formula	system	method	remark	result
InGaZnO4 with an amorphous structure	reaction Zn-O + H2 → Zn-H + H-O of one molecule with one Zn-O bond, at one 2.06 Å bond picked as typical, with the attacked Zn bonded to 5 O, and the leaving O to 2 Zn and 2 In at angles of 84°, 115° and 138° to the bond, at the transition state	r2SCAN+rVV10	a learned potential made the glass; reducing the cations instead may be far more favourable	net atomic charge on the attacked Zn (Bader) 1.28 e; Bader effective charge of the departing O atom -1.23 e; atoms-in-molecules (AIM) net charge of the molecule's attacking hydrogen -0.32 e; QTAIM charge of the transferred H atom 0.33 e
Zn2SiO4 with an amorphous structure	reaction Zn-O + HF → Zn-F + H-O of one molecule with one Zn-O bond, one representative 2.09 Å Zn–O bond, attacked Zn bonded to 4 O, leaving O bonded to 1 Si and 3 Zn at 89°, 104° and 121° to the bond, product state	r2SCAN+rVV10	a learned potential made the glass; other bonds change too; the molecule falls apart with no barrier	net atomic charge on the attacked Zn (Bader) 1.36 e; Bader effective charge of the departing O atom -1.48 e; net Bader charge on the reacting molecule's F -0.79 e; QTAIM charge of the transferred H atom 0.66 e
ZnSnO3 with an amorphous structure	reaction Zn-O + H2 → Zn-H + H-O of one molecule with one Zn-O bond, at one 2.07 Å bond picked as typical, with the attacked Zn bonded to 4 O, and the leaving O to 3 Zn and 1 Sn at angles of 80°, 109° and 125° to the bond, before the molecule comes	r2SCAN+rVV10	a learned potential made the glass	net atomic charge on the attacked Zn (Bader) 1.28 e; Bader effective charge of the departing O atom -1.27 e